DFT results

Within r2SCAN shifted to the HSE06 gap, Ba5Ta2O9Cl2 in P63/mmc is found to have a n_o(589 nm) of 1.85 and a c-axis refractive index at 589 nm of 1.84.